First-principles data

Crystal, Space group, System, Functional, Remark, Result
Hf2Cr3Mn, R-3m, "zirconium incorporated on the hafnium sublattice (ZrHf), site fraction 1/8", r2SCAN-L, -, density of states within about 0.4 eV of the Fermi level 0.828 states/eV per atom
Zr4SnC2Sb, P-6m2, "neutral Zr vacancy (site 2 of 2), 32-atom cell", vdW-DF2, -, density of states within about 0.4 eV of the Fermi level 0.443 states/eV per atom
La4AsTe3, R-3m, -, rMS-RPBEl, -, density of states within about 0.4 eV of the Fermi level 0.546 states/eV per atom
Sc3AsS2, P-3m1, "phosphorus incorporated on the arsenic sublattice (PAs), site fraction 1/4", DFT-PBEsol, -, density of states within about 0.4 eV of the Fermi level 0.425 states/eV per atom
Ba4SnPbBi5, Pm, -, DFT-r2SCAN, -, density of states within about 0.4 eV of the Fermi level 0.451 states/eV per atom; energy of mixing from Ba4Sn2Bi5 and Ba4Pb2Bi5 in the P2/m structure 0.075 meV/atom
Ti3Nb2Al2C3, R3m, -, DFT (LDA), -, density of states within about 0.4 eV of the Fermi level 0.357 states/eV per atom
Y8GaGe3Te4, R-3m, -, r2SCAN+SOC, -, density of states within about 0.4 eV of the Fermi level 0.392 states/eV per atom
La3Ga, P63/mmc, -, DFT-r2SCAN, -, density of states within about 0.4 eV of the Fermi level 1.014 states/eV per atom
Ca2Pd6Sn, P-3, "neutral palladium-site vacancy (VPd), 27 atoms/cell", DFT-PBEsol, -, density of states within about 0.4 eV of the Fermi level 0.420 states/eV per atom
TaWSe2Te2, P3m1, "neutral tantalum-site vacancy (VTa) (next to 6 Se), 36 atoms/cell", DFT-r2SCAN, "doubtful: the cells may differ in a second way, such as a distortion that only some of them made, so their differences needn't come from the stated change", density of states within about 0.4 eV of the Fermi level 0.377 states/eV per atom
Ti3AlB4, Pmmm, -, DFT-PBEsol, -, density of states within about 0.4 eV of the Fermi level 0.452 states/eV per atom
BaAuSbSe3, P21/m, "Mg substituting for Sb, 1 in 4", DFT-PBEsol, -, density of states within about 0.4 eV of the Fermi level 0.068 states/eV per atom
CrB-type ZrSi, -, -, optB88-vdW, -, density of states within about 0.4 eV of the Fermi level 0.350 states/eV per atom
MgCo4Ge6, I-42m, -, DFT-PBEsol, -, density of states within about 0.4 eV of the Fermi level 0.350 states/eV per atom
NbAu2, P6/mmm, "Al substituting for Nb, 1 in 9", DFT-r2SCAN, -, density of states within about 0.4 eV of the Fermi level 0.430 states/eV per atom
Cr3Se8, R-3, "neutral chromium-site vacancy (VCr), 33 atoms/cell", DFT-r2SCAN, -, density of states within about 0.4 eV of the Fermi level 0.179 states/eV per atom; spin polarisation near the Fermi level 10.63 %; net spin moment of the cell 23.94 μB; largest spin moment on one atom 3.157 μB
LaAlO, P4/nmm, -, DFT-PBEsol, -, density of states within about 0.4 eV of the Fermi level 0.468 states/eV per atom
Sr2IrAuC, P4/mmm, "potassium incorporated on the strontium sublattice (KSr), site fraction 1/12", DFT-PBEsol, -, density of states within about 0.4 eV of the Fermi level 0.328 states/eV per atom
Sr3MgO, Pm-3m, "neutral strontium-site vacancy (VSr), 40 atoms/cell", v2-sregTM, -, density of states within about 0.4 eV of the Fermi level 0.720 states/eV per atom
Rb4PtAs2, R-3m, "tellurium incorporated on the arsenic sublattice (TeAs), site fraction 1/8", rev-vdW-DF2, -, density of states within about 0.4 eV of the Fermi level 0.661 states/eV per atom
Ti2Hf2MoC5, R-3m, "neutral hafnium-site vacancy (VHf), 40 atoms/cell", DFT-PBEsol, -, density of states within about 0.4 eV of the Fermi level 0.293 states/eV per atom
ScZr2PdCu2Al3, Amm2, "cadmium incorporated on the palladium sublattice (CdPd), site fraction 1/4", HSEsol, -, density of states within about 0.4 eV of the Fermi level 0.469 states/eV per atom
infinite-layer CaCuO2, -, "silicon incorporated on the copper sublattice (SiCu), site fraction 1/8", MS-PBEl, -, density of states within about 0.4 eV of the Fermi level 0.196 states/eV per atom
VPd9Zn2, P4/mmm, "neutral vanadium antisite on the zinc site, 48 atoms/cell", DFT-HSE06, -, density of states within about 0.4 eV of the Fermi level 0.541 states/eV per atom